Relaxed structures from a DFT study of the gas-phase protolysis Pt(MeCp)(CH3)I2 + HI → Pt(MeCp)I3 + CH4

They can include metastable forms and fragments. Learned potentials proposed many of the starting structures.

A free molecule (6 C, 7 H, 3 I and 1 Pt atoms, singlet), relaxed in ωB97X-D3(BJ):
17
pbc="F F F"
Pt 0.644 1.042 -0.519
C -0.412 -0.813 2.111
H -0.992 -1.718 2.357
H -0.885 0.052 2.595
H 0.603 -0.923 2.515
C -0.382 -0.644 0.628
C -1.332 0.084 -0.165
H -2.197 0.625 0.217
C -0.978 -0.076 -1.554
H -1.504 0.363 -2.401
C 0.217 -0.841 -1.618
H 0.767 -1.1 -2.521
C 0.606 -1.169 -0.266
H 1.484 -1.745 0.025
I -0.07 3.313 -1.521
I 3.018 1.301 -1.509
I 1.412 2.248 1.626
